First-principles data

formula; system; theory; remark; surface stress along the cell's 4.75 Å edge (positive if tensile) [N/m]; surface stress perpendicular to the cell's 4.75 Å edge (positive if tensile) [N/m]; magnitude of the shear surface stress along the cell's 4.75 Å edge [N/m]
free-standing α-Al2O3(01-12) slab (corundum, R-3c) with 8 cation layers; 4.8 x 4.8 x 13.0 Å reference cell for hkl, uncovered surfaces; r2SCAN+rVV10; not checked against measurements; 0.00; 1.60; 0.00
free-standing SnO2(101) thin film (rutile, P42/mnm, 6 cation layers); with 1 NH in place of 1 O per face in a 27 Å² surface unit cell; r2SCAN+rVV10; not checked against measurements; 2.69; 2.11; 0.00